DFT results

Br migration by the interstitial mechanism in Ti5Si3 (space group P63/mcm) (at the highest saddle for diffusion along [001], Br next to 3 Ti) was studied in r²SCAN, where its shortest Br-Ti distance equals 2.31 Å, its distance of Br from the nearest ideal Ti site equals 1.86 Å and its length of Br's hop equals 2.56 Å.